formula; space group; functional; result; expt.
ScInTe₃; Cmc2₁; DFT-HSE06; calculated minimum vertical gap between the valence and conduction bands 1.39 eV; -
Cu₂CdSiTe₂Se₂; Fmm2; DFT-HSE06; "calculated minimum vertical gap between the valence and conduction bands 1.16 eV; calculated band gap in the presence of spin-orbit coupling 1.04 eV"; -
BaSi₆N₈; Imm2; DFT-HSE06; calculated minimum vertical gap between the valence and conduction bands 4.94 eV; -
SrIn2O4; Fd-3m; DFT-HSE06; calculated minimum vertical gap between the valence and conduction bands 3.35 eV; SrIn2O4 (tunnel structure, Pnma): band gap 3.6 eV
Ba₃HfTa₄O₁₅; Pc; r²SCANh; "calculated minimum vertical gap between the valence and conduction bands 4.05 eV; calculated band gap in the presence of spin-orbit coupling 3.70 eV; crystal density 8.03 g/cm3; energy relative to competing phases 5 meV per atom"; -
Rb₂PtTe₂; Immm; DFT-HSE06; "calculated minimum vertical gap between the valence and conduction bands 2.30 eV; calculated band gap in the presence of spin-orbit coupling 1.57 eV"; -
SrLaZnRuO6; P21; DFT-HSE06; calculated minimum vertical gap between the valence and conduction bands 2.74 eV; -
CuPt-ordered GaAlAs2; R3m; DFT-HSE06; calculated minimum vertical gap between the valence and conduction bands 1.72 eV; -
β-Ga₂Se₃; -; DFT-HSE06; calculated minimum vertical gap between the valence and conduction bands 2.11 eV; band gap 1.98 eV (β, 300 K, electrical)
Ag₂CuPSe₄; I4̄; DFT-HSE06; "calculated minimum vertical gap between the valence and conduction bands 1.28 eV; calculated band gap in the presence of spin-orbit coupling 1.21 eV"; -
SrAg₃F₆; Cmmm; HSEsol; "calculated minimum vertical gap between the valence and conduction bands 1.96 eV; crystal density 5.23 g/cm3; energy relative to competing phases 47 meV per atom"; -
NaSb; P2₁/c; DFT-HSE06; calculated minimum vertical gap between the valence and conduction bands 1.08 eV; band gap 0.82 eV